DFT results

Crystal & Symmetry & System & Theory & Remark & Average volume per atom [Å³/atom] \\
\hline
rhombohedral NaSrSeCl & R3m & - & PET-OMat-S (machine-learned potential) & - & 29.1 \\
monoclinic Pb2Se3S & Pm & - & SG4 & - & 28.6 \\
tetragonal KMgTlF4 & I4mm & - & mBEEF & - & 16.0 \\
antiperovskite Sr3SnO & Pm-3m & uniaxial [001] strain of -0.8% & PBEsol+D3 & - & 25.8 \\
orthorhombic ScGaAl2N4 & Cmmm & -1% biaxial strain parallel to (100) & mBEEF & - & 9.2 \\
monoclinic TaNb2Se6H3 & Cm & - & SCAN+rVV10 & - & 17.0 \\
monoclinic Cd4S3Te & Cm & uniaxial [100] strain of -0.5% & HSE06 & - & 27.7 \\
orthorhombic La2BiSb2 & Immm & - & r2SCAN & - & 32.2 \\
Ge6S5Se & C2/m & - & r2SCAN+SOC & - & 20.2 \\
orthorhombic CrNiIrPt & Pmmm & - & HISS & doubtful & 13.8 \\
tetragonal BaAgGa3 & I4mm & +0.8% biaxial strain parallel to (001) & r2SCAN & - & 23.2 \\
MgY2Rh2 & Immm & at 6 GPa & MACE-MPA-0 (machine-learned potential) & - & 19.9 \\